amorphous oxide with a metal composition of In:Ga:Zn = 2:2:1, O atom (bonded to 1 In and 2 Ga; 3.96 Å from the defect) at interstitial H (charge -1; as H on metal; nearest metals In at 1.7 Å, In at 3.1 Å, In at 3.2 Å, Ga at 3.4 Å and Ga at 3.5 Å) by LAK on r2SCAN geometries (remark: such values missed their lab check; a learned potential made the glass; usually not the lowest form at this charge; includes a lasting rearrangement of the glass; the sign means little, as η is near 1) → oxygen-17 quadrupolar coupling C_Q -3.96 MHz
aqueous species VO(O₂)(H₂O)₄⁺, distorted pentagonal bipyramidal, singlet, ligand bound by 2 O; ligand, in any protonation state: peroxide by ωB97M-V/SMD//B3LYP-D4 with no outer waters → V–ligand Wiberg bond order (O donor) 0.80, V–O(oxo) WBI 2.12, minimum V–water Wiberg bond order 0.17, V–H₂O Wiberg bond order (highest value) 0.33
bare (0001)-oriented ruthenium surface, ordered monolayer of the carboxylic acid C12H24O2 (R-COOH → RCOO* + ½ H2, R = undecyl) by rev-vdW-DF2 (remark: this kind of calculation missed its lab check) → grafting density σ with minimum energy per molecule (σ = 3.97, 4.54 or 5.29) 4.54 molecules/nm²
aqueous cleavage of the Si-O bond of Si(CH3)3-OSiH3 (a cluster model of a low-k organosilicate) by water (helped by F⁻), 3 further explicit waters, etchant at 1 mol/L, direct path with no adduct by LC-ωPBE-D3(BJ)/SMD//B3LYP-D4 (remark: this method missed its lab check) → G_rel of the reactant complex (RC) at 25 °C, with the infinitely separated reactants set to zero 34.7 kJ/mol, Gibbs energy of the transition state relative to the separated reactants (Si-O forms, Si-O breaks and H transfer, 25 °C) 119.4 kJ/mol, ΔG of the product complex vs. separated reactants (25 °C) 37.3 kJ/mol
β-Ga₂O₃, C_O-Ge_Ga associate, charge +1, on the O site with 3 Ga at 1.84 to 1.94 Å and the Ga site with 4 O at 1.84 to 1.87 Å, atom: C with 1 O at 1.58 Å, 1 Ge at 1.91 Å and 2 Ga at 1.96 to 2.00 Å, part of the defect by HSE06 ΔSCF on r2SCAN geometries (remark: such values missed their lab check) → C 1s core-level binding energy shift relative to interstitial C in charge state +4 -7.71 eV
Al₀.₇₅Sc₀.₂₅N (wurtzite), Mg content 8.33% and Hf content 8.33% of cation sites, stress-free, one quasi-random Al28Sc12Hf4Mg4N48 cell by r2SCAN (remark: the same calculation in r2SCAN+rVV10 missed its lab check) → ordinary component of the high-frequency dielectric tensor, E ⊥ c 5.01, high-frequency relative permittivity ε_∞ along c 5.30
Na3AgIn2 [Fd-3m], r2SCAN structure by r2SCAN + Boltzmann transport with a constant mean free path (remark: this method missed its lab check; may not be converged) → ordinary Hall coefficient R_0 in the weak-field limit at 295 K (negative for electron-like carriers) 5.83 ×10⁻¹⁰ m³/C
the aqueous cleavage of the Ga-O bond of Ga(OH)2(H2O)-OGa(OH)2(H2O) (a cluster model of Ga2O3) by acid hydrolysis with H3O⁺, 3 further explicit waters, etchant at 1 mol/L, hydrolysis by LC-ωPBE-D3(BJ)/SMD//B3LYP-D4 (remark: this method missed its lab check; the change with temperature is unreliable; the metal has fewer neighbors than in many solids, so may react far more easily than its film; the metal may hold too few waters; ωB97M-V's barriers on metals are below measured ones; forms with a further bridge, which can be much lower, were left out) → log10 of the pseudo-first-order Eyring rate constant per bond in s⁻¹ at 80 °C and 1 mol/L etchant 7.1, log10 of the pseudo-first-order Eyring rate constant per bond in s⁻¹ at 160 °C and 1 mol/L etchant 5.9